Computed values

Compound; Symmetry; Method; Remark; Formation enthalpy [eV/atom]
Ge3H12AlN; R3m, rhombohedral; hybrid DFT (HSE06); doubtful: it includes the strain energy of another functional's geometry; 0.1